We ran r²SCAN ΔSCF on a W atom (bonded to 1 H at 1.81 Å and 8 W at 2.64 to 3.33 Å; bonded to the added H; in the electrode's outer plane that the polarization points away from) at interstitial H (1.5 Å into the orthorhombic Hf0.5Zr0.5O2 from the electrode's outer plane that the polarization points away from) in a stack of metal–insulator–metal stack of o-Hf0.5Zr0.5O2 with W(001) as both electrodes (remark: atoms' shifts narrowly missed their lab check; one small model of the interface) and found that its W 4f binding energy shift with respect to the same atom without the defect is 0.02 eV.
When a W atom (bonded to 5 S at 2.37 to 2.42 Å; 2.4 Å from the defect's centre; 3.0 Å into the monolayer WS2 from the other interface) at an S vacancy (charge -1; spin moment 1 μB; 1.5 Å into the monolayer WS2 from the interface) in a stack of amorphous HfO2 on monolayer WS2 is calculated with r²SCAN ΔSCF on HSE06+D3(BJ) geometries (remark: atoms' shifts narrowly missed their lab check; one small model of the interface; the mean of any spin-split line), the W 4f binding energy shift with respect to the same atom without the defect is -0.85 eV.
When N_S–W_Mo in molybdenite (molybdenum disulfide) (P63/mmc, no. 194) (2H polytype, at the measured lattice, charge -1, atom: W with 1 N at 2.01 Å and 5 S at 2.41 to 2.42 Å, part of the defect) is calculated with r²SCAN ΔSCF (remark: such values missed their lab check, which had only other elements), the W 4f binding energy minus that of tungsten substituting for molybdenum in charge state 0 is -0.40 eV, the initial-state term of ΔE_B(W 4f) (reference: W on the Mo site, defect charge 0) is -0.44 eV and the W 4f XPS shift due to final-state effects (referenced to tungsten substituting for molybdenum in the 0 charge state) is 0.04 eV.
We ran PBEsol ΔSCF on HSE06+D3(BJ) geometries on a W atom (bonded to 1 F at 2.22 Å and 5 Se at 2.49 to 2.53 Å; bonded to the added F; 3.1 Å into the monolayer WSe2 from the other interface) at a Se vacancy with added 2 F (charge 0; 1.3 Å into the monolayer WSe2 from the interface) in a stack of amorphous HfO2 on monolayer WSe2 (remark: atoms' shifts narrowly missed their lab check; one small model of the interface) and found that its W 4f XPS shift relative to the mean line of pristine monolayer WSe2 is 0.54 eV, its initial-state part of the W 4f shift (relative to the mean line inside the monolayer WSe2 without the defect) is 0.59 eV and its final-state (screening) part of the W 4f shift (relative to the mean line inside the monolayer WSe2 without the defect) is -0.05 eV.
We ran LAK ΔSCF on r²SCAN geometries on a W atom (bonded to 1 H at 1.76 Å and 10 W at 2.62 to 3.21 Å; bonded to the added H; in the electrode's outer plane) at H on O's site (1.5 Å into the amorphous Al2O3 from the electrode's outer plane) in a stack of W(110)/a-Al2O3/W(110) MIM structure with 6.2 added oxygen atoms per nm² (remark: atoms' shifts narrowly missed their lab check; one small model of the interface; the stack has a lower, rebuilt form; includes a wider rearrangement of the stack; atoms move off their sites) and found that its W 4f binding energy shift with respect to the same atom without the defect is -0.53 eV.